Simulation summary

Within r2SCAN, MoInO4 (Cmmm, No. 65) is found to have an a-axis length of 6.650 Å, a cell length b of 6.785 Å, a length of lattice vector c of 3.201 Å, a calculated density of 6.319 g/cm³ and a mean nearest-neighbor separation of 1.978 Å.